Computed values

Hf2ON2 in P1 was studied in HSE06, where its theoretical bandgap energy equals 3.10 eV.

ScPtGa in Pnma, no. 62 was studied in r2SCAN+rVV10, where its volumetric mass density equals 10.05 g/cc, its energy relative to competing phases equals -64 meV per atom, its energy of cohesion equals 5.60 eV per atom and its N(E_F) equals 0.42 per eV per atom.